Computed values

Crystal & Case & Functional & Remark & Shortest distance from Al to the nearest Al [Å] & Shortest distance from Al to the nearest C [Å] & Shortest distance from Al to the nearest Ru [Å] & Shortest distance from C to the nearest C [Å] & Shortest distance from C to the nearest Ru [Å] & Shortest distance from Ru to the nearest Ru [Å] \\
\hline
amorphous-phase Ru60Al15C25 & prepared by the melt-quenching technique & DFT (PBEsol) & some light atoms bonded to each other; not fully relaxed; a learned potential made the glass & 2.60 & 2.07 & 2.41 & 1.43 & 1.89 & 2.37 \\